Calculated properties

AlCu2Nd [Pnma], element: Li | r2SCAN (remark: 4f levels left out) | average binding energy of interstitial Li 0.10 eV | average Li insertion potential vs. Li metal 0.10 V | volume expansion upon Li insertion 9.3 % | inserted Li per f.u. 0.5 | energy above the convex hull of competing phases when fully loaded with lithium 49 meV atom⁻¹
SnMgLi2Se4 [I-4], element: Li | r2SCAN | average binding energy of interstitial Li 1.20 eV | average Li insertion potential vs. Li metal 1.20 V | volume expansion upon Li insertion 17.6 % | inserted Li per f.u. 2 | energy above the convex hull of competing phases when fully loaded with lithium 120 meV atom⁻¹